Relaxed structures from a DFT study of a free-standing (100) film of 8 cation layers cut from rock salt (Fm-3m) GaN; 2×2 cell, with 2 HF taken up on each face per 36 Å² cell

They can include metastable forms, forms that only their symmetry keeps from distorting, and reference structures, such as a clean host or a free molecule. Many lattices were held, and may come from another functional. Learned potentials proposed many of the starting structures, and made any amorphous part.

A film (4 F, 32 Ga, 4 H and 32 N atoms), relaxed in r2SCAN+rVV10:
72
Lattice="5.9648 0 0 0 5.9648 0 0 0 37" pbc="T T F"
F 1.706 0.749 7.014
F 4.688 0.729 7.013
H 3.037 3.187 7.627
H 0.054 4.251 7.626
Ga 1.255 0.127 8.62
Ga 4.238 1.348 8.619
N 3.154 3 8.629
N 0.172 4.44 8.628
N 3.071 0.033 9.431
N 0.088 1.442 9.431
Ga 1.279 3.005 9.37
Ga 4.261 4.434 9.37
N 1.395 3.048 11.343
N 4.378 4.393 11.342
Ga 3.193 0.052 11.374
Ga 0.21 1.424 11.374
N 1.37 0.06 12.113
N 4.353 1.416 12.113
Ga 3.212 3.039 12.1
Ga 0.229 4.402 12.1
Ga 1.293 0.06 14.079
Ga 4.275 1.418 14.08
N 3.12 3.038 14.078
N 0.137 4.404 14.078
N 3.12 0.05 14.807
N 0.138 1.427 14.807
Ga 1.297 3.043 14.814
Ga 4.279 4.4 14.814
Ga 3.197 0.061 16.78
Ga 0.215 1.419 16.78
N 1.373 3.035 16.791
N 4.355 4.41 16.791
N 1.372 0.052 17.507
N 4.354 1.428 17.507
Ga 3.198 3.044 17.52
Ga 0.216 4.402 17.52
Ga 1.298 0.062 19.483
Ga 4.28 1.419 19.483
N 3.124 3.034 19.495
N 0.142 4.411 19.495
N 3.123 0.052 20.211
N 0.14 1.428 20.211
Ga 1.299 3.044 20.222
Ga 4.281 4.402 20.223
Ga 3.197 0.061 22.188
Ga 0.215 1.42 22.188
N 1.373 3.035 22.195
N 4.355 4.411 22.195
N 1.372 0.057 22.924
N 4.355 1.423 22.924
Ga 3.2 3.044 22.923
Ga 0.217 4.402 22.923
Ga 1.275 0.059 24.903
Ga 4.258 1.42 24.902
N 3.118 3.043 24.89
N 0.136 4.4 24.889
Ga 1.296 3.035 25.628
Ga 4.278 4.408 25.628
N 3.091 0.066 25.659
N 0.109 1.412 25.66
Ga 3.205 0.025 27.631
Ga 0.222 1.454 27.632
N 1.413 3.017 27.572
N 4.396 4.426 27.571
N 1.329 0.019 28.373
N 4.311 1.46 28.374
Ga 3.228 3.112 28.384
Ga 0.246 4.332 28.383
H 1.447 0.206 29.375
H 4.429 1.27 29.376
F 2.778 3.74 29.987
F 5.76 3.708 29.987

A film (4 F, 32 Ga, 4 H and 32 N atoms), relaxed in r2SCAN+rVV10:
72
Lattice="5.9648 0 0 0 5.9648 0 0 0 37.5" pbc="T T F"
F 0.363 1.268 6.989
F 0.37 4.257 6.99
H 2.803 2.928 7.607
H 3.868 5.896 7.605
Ga 0.972 1.718 8.6
N 2.62 2.806 8.61
Ga 5.714 4.702 8.598
N 4.06 5.784 8.607
Ga 4.056 1.696 9.343
N 5.619 2.885 9.404
Ga 2.627 4.68 9.358
N 1.062 5.868 9.417
N 4.014 1.582 11.313
Ga 5.637 2.765 11.345
N 2.669 4.567 11.332
Ga 1.044 5.748 11.362
N 1.036 1.612 12.093
Ga 2.665 2.745 12.08
N 5.638 4.582 12.088
Ga 4.027 5.74 12.079
Ga 1.038 1.692 14.059
N 2.671 2.839 14.058
Ga 5.643 4.653 14.051
N 4.045 5.845 14.056
N 1.054 5.81 14.735
Ga 4.025 1.694 14.832
N 5.649 2.841 14.828
Ga 2.684 4.677 14.759
N 2.685 4.632 16.716
Ga 1.032 5.738 16.689
N 4.018 1.651 16.834
Ga 5.642 2.745 16.821
N 1.096 1.549 17.456
Ga 2.592 2.85 17.454
N 5.652 4.614 17.546
Ga 4.014 5.764 17.579
N 3.392 0.146 19.431
Ga 1.702 1.221 19.365
N 2.012 3.195 19.383
Ga 0.338 4.26 19.385
N 0.437 0.093 20.243
N 4.954 3.187 20.225
Ga 4.758 1.223 20.279
Ga 3.301 4.288 20.262
Ga 0.46 0.171 22.22
Ga 4.933 3.235 22.224
N 3.289 4.332 22.248
N 4.793 1.266 22.283
Ga 3.441 0.17 23.037
N 1.812 1.264 22.987
Ga 1.939 3.23 23.048
N 0.31 4.343 23.022
N 3.454 0.107 25.025
Ga 1.821 1.216 24.994
Ga 0.31 4.278 25.015
N 1.932 3.177 25.052
N 0.492 0.116 25.828
Ga 4.803 1.217 25.809
N 4.912 3.192 25.76
Ga 3.272 4.276 25.828
Ga 0.439 0.182 27.822
N 4.77 1.257 27.788
Ga 4.865 3.207 27.77
N 3.241 4.318 27.806
N 0.293 4.291 28.563
Ga 3.475 0.146 28.655
N 1.821 1.219 28.724
Ga 1.954 3.264 28.779
H 5.915 4.456 29.521
H 1.555 1.144 29.717
F 4.267 5.734 30.212
F 2.322 3.343 30.511

A film (4 F, 32 Ga, 4 H and 32 N atoms), relaxed in r2SCAN+rVV10:
72
Lattice="5.9648 0 0 0 5.9648 0 0 0 37.2" pbc="T T F"
F 0.744 4.761 6.999
F 0.601 1.773 7.131
H 3.147 0.047 7.704
Ga 0.145 4.276 8.584
N 2.952 0.19 8.702
Ga 1.309 1.297 8.694
N 4.536 3.237 9.122
N 0.009 0.105 9.501
Ga 4.391 1.257 9.453
N 1.432 3.109 9.486
Ga 2.956 4.307 9.506
H 4.905 3.352 10.073
Ga 5.94 0.187 11.459
N 4.309 1.353 11.456
Ga 1.336 3.187 11.452
N 2.934 4.374 11.495
Ga 2.951 0.218 12.227
N 1.329 1.364 12.203
Ga 4.278 3.176 12.245
N 5.911 4.321 12.19
N 2.931 0.141 14.204
Ga 1.314 1.295 14.173
N 4.308 3.116 14.204
Ga 5.93 4.272 14.166
N 5.914 0.132 14.899
Ga 4.3 1.289 14.929
N 1.328 3.12 14.904
Ga 2.941 4.28 14.926
Ga 5.932 0.2 16.876
N 4.319 1.359 16.902
Ga 1.319 3.185 16.879
N 2.934 4.342 16.9
Ga 2.949 0.203 17.624
N 1.334 1.359 17.601
Ga 4.303 3.186 17.625
N 5.917 4.342 17.604
N 2.935 0.136 19.599
Ga 1.321 1.292 19.577
N 4.317 3.119 19.601
Ga 5.931 4.275 19.578
N 5.917 0.136 20.303
Ga 4.302 1.293 20.324
N 1.336 3.118 20.3
Ga 2.95 4.277 20.326
Ga 5.924 0.198 22.278
N 4.311 1.357 22.298
Ga 1.318 3.188 22.273
N 2.932 4.345 22.303
Ga 2.948 0.206 23.037
N 1.325 1.362 22.999
Ga 4.296 3.182 23.029
N 5.914 4.336 22.999
N 2.929 0.155 25.012
Ga 1.296 1.3 24.959
N 4.311 3.112 24.999
Ga 5.933 4.258 24.976
N 5.917 0.101 25.708
N 1.327 3.123 25.747
Ga 2.958 4.289 25.744
Ga 4.319 1.289 25.75
H 1.924 1.122 27.129
Ga 5.939 0.168 27.697
N 4.416 1.366 27.715
N 2.992 4.371 27.701
Ga 1.409 3.218 27.75
N 1.555 1.237 28.081
Ga 4.292 3.178 28.507
N 5.936 4.285 28.501
Ga 3.129 0.2 28.619
H 0.165 4.428 29.499
F 3.579 2.702 30.068
F 3.736 5.679 30.201
